First-principles data

Within r2SCAN-D4//ωB97X-D3(BJ), the protonolysis reaction MoCl<sub>5</sub>(g) + PH<sub>3</sub>(g) → Mo(PH<sub>2</sub>)Cl<sub>4</sub>(g) + HCl(g) (remark: the same calculation in ωB97M-V missed its lab check on transition metals' reaction enthalpies) is found to have a reaction enthalpy at 298 K of 20.0 kJ/mol. Within r2SCAN-D4//ωB97X-D3(BJ), the product complex of the gas-phase protolysis RuOF4 + (CH3)2NNH2 → RuO(CH3N(CH3)NH)F3 + HF (singlet) (remark: not checked against measurements) is found to have an enthalpy at 298 K relative to the separated reactants of -137.3 kJ/mol. The band of the Si-O stretch of OH bonded to Hf and Si (one mode per cell) at the reacting site after the step O-HfCl3* + tBuOH → O-HfCl2(OtBu)* + HCl (earlier: HfCl4 binds at O-H and loses Cl as HCl) on α-cristobalite SiO<sub>2</sub>(101) surface with 4.9 single silanol groups per nm² (1.6 nm² cell) was studied in r2SCAN+rVV10 (remark: such values missed their lab check in r2SCAN+rVV10; the product may have lower forms), where its harmonic wavenumber equals 836 cm-1 and its harmonic wavenumber with D in place of H equals 851 cm-1. Within ωB97X-D3(BJ), the gas-phase silylation NbH3Cp2 + SiH4 → NbH2(SiH3)Cp2 + H2 is found to have an activation entropy at 298 K and 1 bar (from separated reactants, singlet path) of -137.4 J/(mol K) and a zero-point contribution to the activation enthalpy (from separated reactants, singlet path) of 0.5 kJ/mol. The reaction H(surface) + HI(g) → I(surface) + H2(g) on I-substituted H/4H-SiC(0001) (one H atop each outermost Si, 3.1 H per nm² replaced) (0.98 nm² cell) was studied in RPA@PBEsol//r2SCAN+rVV10 (remark: r2SCAN+rVV10 missed its lab check on metals; on the hexagonally stacked one of this polytype's two terraces), where its mean reaction energy (from zero up to this coverage) equals -0.83 eV. A lutetium dopant on a hafnium site adjacent to an oxygen vacancy in monoclinic hafnia (P2<sub>1</sub>/c) (on the O site with 3 Hf neighbours at a mean 2.08 Å, net spin 0 μB at charge -1 and 1 μB at charge -2) was studied in HISS (remark: the pair isn't bound at some charges; from an extrapolated curve; such barriers missed their lab check, and real ones can be far lower), where its Marcus capture barrier (electron capture at charge -1) equals 0.12 eV. Within GGA-PBEsol, nickel (Fm-3m) (in tension along [211], other stresses relaxed) is found to have a transverse strain (along [01-1], at 1% tensile strain) of -0.4 %, a transverse strain (along [01-1], at 2.5% tensile strain) of -0.8 %, a transverse strain (along [01-1], at 5% tensile strain) of -1.5 % and a transverse strain (along [01-1], at 7.5% tensile strain) of -1.9 %. Within r2SCAN+rVV10, a bilayer of MoSSe (Se-Mo-S from the bottom) on MoSSe (S-Mo-Se from the bottom) midway between AbA BcB and AbA CaC stacking (at -4% biaxial strain, sites lettered from the bottom, anions in capitals) (remark: not checked against measurements) is found to have an energy relative to AbA BcB stacking of 10.81 meV per unit cell and an interlayer spacing between the facing atomic planes of 3.464 Å. CH<sub>3</sub>CH(CH<sub>2</sub>)NCCH<sub>3</sub>* → CH<sub>3</sub>C(CH<sub>2</sub>)NCCH<sub>3</sub>* + H* on Co/Si-terminated CoSi<sub>2</sub>(110) was studied in harmonic transition-state theory on RPBE//rev-vdW-DF2 (remark: the surface itself rearranges), where its log10 of the backward rate constant in s⁻¹ (300 °C, per site at unit coverages) equals 7.3. [TiO(C<sub>2</sub>H<sub>4</sub>NO<sub>2</sub>)<sub>2</sub>(OH)]⁻ dissolved in water (distorted octahedral, singlet, ligand bound by 2 amine N and 2 carboxyl O; ligand, in any protonation state: glycinate) was studied in B3LYP-D4/C-PCM with no outer waters, where its O-H bond length of the most positive H equals 0.968 Å, its zero-point energy equals 410.1 kJ/mol and its coordination number of Ti equals 6. A carbon dopant on a nitrogen site in sinoite (disilicon dinitride oxide) (net spin 0 μB at charge +1 and 1 μB at charge 0) was studied in HISS (remark: such values missed their lab check), where its emission width at 0 K (electron capture at charge +1) equals 0.65 eV. Within rev-vdW-DF2, the band of the in-plane vibration of H bonded to three Rh (the lower in wavenumber of 2 such; one mode per cell) at the reacting site before the step OMe* + H* → MeOH (earlier: MeOH dissociates at a bond to H) on bare Rh(111) (1.0 nm² cell) (remark: not checked against measurements) is found to have an infrared intensity (per cell, field normal to the surface) of 0.1 km/mol. a CuInP2S6-type monolayer of CuAlP2Se6 (lowest form kept from a search in a 1×2 cell, on the polar form's lattice, space group P21) was studied in r2SCAN+rVV10 (remark: not checked against measurements; only roughly relaxed, and may have returned to the polar or another known form), where its energy relative to the polar form equals -76 meV per 10-atom cell, its magnitude of the electrostatic potential step across it equals 0.00 V and its thickness between its outer atomic planes equals 3.62 Å. Within ωB97M-V/SMD//B3LYP-D4, the transition state in the aqueous cleavage of the In-N bond of InCl2(H2O)-NHIn(OH)2(H2O) (a cluster model of InN) by OH⁻ (3 further explicit waters, etchant at 1 mol/L, hydrolysis; at this point: In-N breaks) is found to have a In-N Wiberg bond order (bond to the leaving group) of 0.09, an intrinsic atomic orbital charge on the central In of 1.29 e and an intrinsic atomic orbital charge on the leaving N of -1.03 e. One Cl2 molecule in amorphous GeS2 was studied in r2SCAN+rVV10 (remark: not checked against measurements; a learned potential made the glass; for the intact gas, which may also react with the glass), where its solution energy at the lowest site (from the free gas, negative if bound, median over 5 cells) equals -0.57 eV and its solution energy at the lowest site with zero-point energy (from the free gas, negative if bound, median over 5 cells) equals -0.55 eV. A Zn atom (with a share of the trapped electrons; neighbours O at 1.93, 2.03 and 2.07 Å; nearest metal Zn at 2.40 Å; 1.83 Å from the defect) at an O vacancy (charge 0; the missing O was bonded to 1 Ga and 3 Zn; nearest metals Zn at 1.7 Å, Zn at 1.8 Å, Zn at 1.9 Å, Ga at 3.0 Å and Zn at 3.2 Å) in gallium zinc oxide (amorphous, 1 Ga per 2 Zn) was studied in r2SCAN ΔSCF (remark: not checked against measurements; a learned potential made the glass; includes a lasting rearrangement of the glass), where its core-level Zn 2p binding-energy shift (relative to its element's mean in the defect-free film) equals -0.15 eV. Bi on Si's site next to Bi on Si's site in diamond cubic Si (Fd-3m) (net spin 1 μB at charge +1 and 0 μB at charge 0) was studied in HSE (remark: one charge is never the lowest (negative U); it has rearranged away from the named sites; the pair isn't bound at some charges; one vibration describes it poorly; such values missed their lab check), where its Huang Rhys factor (charge +1, from the geometry of charge 0) equals 53, its effective phonon energy (charge +1, along the +1/0 configuration coordinate) equals 7 meV, its effective phonon energy (charge 0, along the +1/0 configuration coordinate) equals 8 meV and its emission width at 0 K (hole capture at charge 0) equals 0.09 eV. An O atom (neighbours Ga at 1.83 Å (which has 4 O), Zn at 2.01 Å (4 O), In at 2.11 Å (4 O); 2.61 Å from the defect) at an O vacancy holding one H (charge -1; as H on metal; the missing O was bonded to 1 In, 1 Ga and 1 Zn; nearest metals Ga at 1.7 Å, Zn at 1.7 Å, In at 2.4 Å, Ga at 2.6 Å and In at 2.9 Å) in InGaZnO<sub>4</sub> (amorphous) was studied in LAK on r2SCAN geometries (remark: such values missed their lab check; a learned potential made the glass; it may ionize in a larger cell; metals trap two of the electrons, and in HSE06 such forms are almost never as stable as charge +1), where its quadrupole coupling C_Q of ¹⁷O equals 4.56 MHz and its field-gradient asymmetry η equals 0.37. MoO(CH<sub>2</sub>CHCH<sub>2</sub>)* → Mo(CH<sub>2</sub>CHCH<sub>2</sub>)* + O* on Mo(111) was studied in rev-vdW-DF2 (remark: this method missed its lab check), where its activation barrier from the adsorbed reactant equals 0.73 eV. An O atom (bonded to 4 In; 3.54 Å from the defect) at an O vacancy (charge 0; the missing O was bonded to 3 In; nearest metals In at 1.8 Å, In at 2.0 Å, In at 2.6 Å, In at 3.5 Å and In at 3.8 Å) in In<sub>2</sub>O<sub>3</sub> (amorphous) was studied in HSE06 on r2SCAN geometries (remark: such values missed their lab check; a learned potential made the glass; the structure isn't a minimum in HSE06), where its quadrupole coupling C_Q of ¹⁷O equals 2.75 MHz. Within HSE06 on r2SCAN geometries, an O atom (bonded to 3 In; 2.49 Å from the defect) at an O vacancy (charge +2; the missing O was bonded to 4 In; nearest metals In at 2.3 Å, In at 2.5 Å, In at 2.7 Å, In at 2.8 Å and Zn at 3.1 Å) in indium zinc oxide (amorphous, 1 In per 1 Zn) (remark: such values missed their lab check; a learned potential made the glass; includes a lasting rearrangement of the glass) is found to have a quadrupole coupling C_Q of ¹⁷O of 6.37 MHz. a ferroelectric o-phase (Pca21) Hf<sub>0.5</sub>Zr<sub>0.5</sub>O<sub>2</sub> (001) layer between two grounded W (110) contacts (8 cation planes thick, ordered alloy, bcc W strained to fit the film, single domain, polarization counted from cubic fluorite, with Ga in place of all the outermost cations and 1/2 O removed for each outermost cation at its top interface, polarized away from the top interface) was studied in PBEsol with a finer k-mesh on r2SCAN+rVV10 geometries (remark: the same calculation in HSE06 missed its lab check; an interface reacted), where its electron barrier (interface that the polarization points away from) equals 2.55 eV, its electron barrier (interface that the polarization points toward) equals 1.75 eV, its hole barrier (interface that the polarization points away from) equals 1.49 eV and its hole barrier (interface that the polarization points toward) equals 2.30 eV. a bilayer of ZrSSe (Se-Zr-S from the bottom) on SnSe2 in AbC BaC stacking (sites lettered from the bottom, anions in capitals, strained to a common lattice) was studied in optB86b-vdW (remark: not checked against measurements; sensitive to the choice of valence shells), where its energy relative to AbC AcB stacking equals -11.27 meV per unit cell and its interlayer spacing between the facing atomic planes equals 3.014 Å. Si<sub>2</sub>H<sub>6</sub> on Si-terminated tetragonal WSi<sub>2</sub>(112) in the presence of preadsorbed oxygen (12.9 × 10¹⁴ atoms/cm²) (1.24 nm² cell) was studied in RPBE//rev-vdW-DF2 (remark: the same calculation in rev-vdW-DF2 missed its lab check on clean surfaces; the surface itself rearranges; may include a further rebuilding of the surface), where its adsorption energy (negative if bound) equals 0.26 eV. Within r²SCAN, an extra W atom in porous organosilicate glass (SiCOH) with two methyl groups to three Si (charge 0, mean over cells) (remark: the glass is a bond-switching model; a saddle is unconfirmed; charge or spin leaves the guest in some cells; an electronic state is unsure) is found to have a Bader charge of W (at the transition state of migration) of 1.30 e, a net spin moment (at the transition state of migration) of 1.3 μB, a distance from W to its nearest atom (at the transition state of migration) of 1.68 Å and a strain energy of the glass (at the transition state of migration) of 11.53 eV. The reaction W-O + NH3 → W-NH2 + H-O of one molecule with one W-O bond in amorphous WO3 (at one 1.93 Å bond picked as typical, with the attacked W bonded to 6 O, and the leaving O to 2 W at an angle of 109° to the bond) was studied in transition-state theory on r2SCAN+rVV10 (remark: not checked against measurements; a learned potential made the glass; its cells are open ones, with large voids; the attacked bond doesn't fully break; no tunnelling or back reaction), where its log10 of the prefactor in s⁻¹ (including the zero-point term, 25 °C) equals 15.1, its log10 of the prefactor in s⁻¹ (including the zero-point term, 400 °C) equals 13.9 and its log10 of the prefactor in s⁻¹ (including the zero-point term, 900 °C) equals 13.5. Within HSE06 (partly with r2SCAN force constants) + T-matrix and Boltzmann transport, a manganese dopant on a gallium site in α-gallium(III) oxide (charge +1, 3 unpaired electrons, no free-carrier scattering, 1e20 defects/cm³, 300 K, relaxation-time approximation) (remark: the same calculation in r2SCAN missed its lab check on dopants that give free carriers; the defect's scattering is probably a little low; leaves out scattering by the defect's spin or reorientation) is found to have a phonon frequency (below which 50% of the heat is carried) of 2.6 THz and a phonon mean free path (below which 50% of the heat is carried) of 60 nm. perovskite CaTiO<sub>3</sub> with 1 Zn_Ti and 2 Ta_Ti substitutions in 8 formula units (lowest arrangement found, stress-free, space group P1, pseudocubic axes a ≤ b ≤ c, single domain at 0 K and fixed strain) was studied in GGA-PBEsol (remark: the same calculation in r2SCAN+rVV10 missed its lab check; the cell is polar, so this may be a frozen ferroelectric's response; r2SCAN+rVV10 overestimates undoped CaTiO3's permittivity), where its permittivity between fields of ±1 MV/cm (along b) equals 137, its polarization induced by 1 MV/cm (along b, in the stiffer sense) equals 10.12 μC/cm², its energy density stored at 1 MV/cm (along b, in the stiffer sense) equals 4.12 J/cm³, its polarization induced by 1 MV/cm (along b, in the softer sense) equals 13.97 μC/cm² and its energy density stored at 1 MV/cm (along b, in the softer sense) equals 3.99 J/cm³. Within r²SCAN, a Zn atom (bonded to 3 O; 3.44 Å from the defect) at an O vacancy with one H 2.5 Å away (charge -1; as H on metal; the missing O was bonded to 2 Ga and 1 Zn; the metals nearest to the vacant site are Ga at 1.4 Å, Zn at 1.6 Å, Ga at 2.9 Å, Ga at 3.4 Å and Zn at 3.4 Å) in amorphous mixed oxide of indium, gallium and zinc in the atomic proportions 2:3:1 (remark: not checked against measurements; a learned potential made the glass; metals trap two of the electrons, and in HSE06 such forms are almost never as stable as charge +1; without the cell's charged background, about 0.2 eV higher per unit of positive charge; with the core hole its sign may differ) is found to have an initial-state Zn 1s binding-energy shift (relative to its element's mean in the defect-free film) of 0.10 eV and an initial-state Zn 1s binding-energy shift (relative to the same atom without the defect) of -0.01 eV. Within binary-encounter-Bethe (BEB) theory on G0W0 levels//ωB97X-D3(BJ), gaseous AlBr3(CO) (name: tribromo(carbonyl)aluminium) (remark: not checked against measurements) is found to have a total electron-impact ionization cross section at 100 eV of 16.9 Å², a total electron-impact ionization cross section at 200 eV of 12.8 Å², a total electron-impact ionization cross section at 500 eV of 7.23 Å² and a total electron-impact ionization cross section at 1000 eV of 4.32 Å². Within r2SCAN-D4/SMD//B3LYP-D4, the aqueous cleavage of the Sn-O bond of SnF3-OSi(OH)3 (a cluster model of a silicate of Sn) by HF (3 further explicit waters, etchant at 1 mol/L, a path on which the metal first binds the new group) (remark: this method missed its lab check; the change with temperature is unreliable; the metal has fewer neighbors than in many solids, so may react far more easily than its film; the metal may hold too few waters; ωB97M-V's barriers on metals are below measured ones; forms with a further bridge, which can be much lower, were left out) is found to have a log10 of the Eyring rate per bond in s⁻¹ (80 °C, 1 mol/L of etchant) of 4.6. Within GGA-PBEsol, Ni incorporated on the Ti sublattice where C54-type TiSi<sub>2</sub>(001) coherently joins O-terminated low-quartz SiO<sub>2</sub>(0001) (one solute atom per 0.59 nm², matched at 1:1 surface cells, rotated by 0.1°, SiO2 strained by -2.9% and -3.4%, with a the shortest axis and c the longest) (remark: not checked against measurements; an idealized interface, with no sites tried inside the SiO2) is found to have a segregation energy from a substitutional site in bulk TiSi2 (negative if bound) (most stable site) of -1.19 eV.